Computed values

[r2SCAN+rVV10] vacuum-separated HfO2 (001) slab containing 12 cation planes and constructed from the non-centrosymmetric orthorhombic structure (space group Pca2_1), P ∥ c, 2 H2O(ads) per face and 1 H⁺ transferred (+ face → − face) per 26 Å² cell (remark: not checked against measurements; sensitive to the arrangement of H): electron potential energy in vacuum outside the positive polar surface minus that outside the negative one = 1.28 eV
[r2SCAN on r2SCAN+rVV10 geometries] vacuum-separated ZrO2 (011) slab containing 8 cation planes and constructed from the non-centrosymmetric orthorhombic structure (space group Pca2_1), polar c axis, 1×2 supercell, 3 OH⁻ adsorbed on the positive surface and as many H⁺ on the negative surface per 76 Å² cell (remark: not checked against measurements; it may have no barrier to the lower form; sensitive to the arrangement of H; only metastable): electron potential energy in vacuum outside the positive polar surface minus that outside the negative one = -0.03 eV
[LDA on r2SCAN+rVV10 geometries] a free-standing (111) film of 8 cation layers cut from polar orthorhombic (Pca21) Hf0.5Zr0.5O2, polar axis c, Hf and Zr in alternate planes, with 4 H2O taken up on each face and 1 × (H⁺ taken off on the positive face and H⁺ added on the negative face) per 45 Å² cell (remark: not checked against measurements; some molecules are loosely bound and turn easily; sensitive to the arrangement of H): electron potential energy in vacuum outside the positive polar surface minus that outside the negative one = 1.18 eV